- SnInCl3 (R-3): vdW-DF-cx mean atomic volume 30.2 A^3/atom
- TiCuAl (Imma): r2SCAN formation energy -0.39 eV atom⁻¹
- Ag7SeS3 (Cm), (001) surface: r2SCAN surface energy per unit area 0.34 J/m^2
- Cd4Te2SeS (I-42m): r2SCAN+rVV10 shallow-donor binding energy in the hydrogenic effective-mass approximation 13.5 meV, effective Bohr radius of a hydrogenic donor 51.6 angstrom, static permittivity εs in the screened Coulomb potential of a point charge 10.3
- BiBr2F (Immm): r2SCAN+rVV10 formation energy -1.37 eV atom⁻¹
- (001) Ti2ZrGe surface (Cmcm): the study of adsorption in HSE06 (starting from r2SCAN's structures) HSE06-calculated hydrogen adsorption energy ΔE_H -1.396 eV
- CoFeP (Pnma): r2SCAN shear modulus G 107 GPa, tensile modulus 270 GPa
- Sr2CaTeO6 (P21/c), (10-2) surface: r2SCAN (remark: perhaps lowered by a distortion) surface energy per unit area 1.29 J/m^2
- AgCSO3F3 (R-3): an optimally tuned hybrid with spin-orbit coupling calculated bandgap energy 7.25 eV
- NiScLaP2 (P63mc): r2SCAN mean atomic volume 19.0 A^3/atom
- Sn16In31ZrS16 (P2): r2SCAN+rVV10 formation energy -0.29 eV atom⁻¹
- defect chalcopyrite Ga2ZnSe4, neutral Ga vacancy defect, Ga-rich growth conditions: r2SCAN+rVV10 E_f 3.58 eV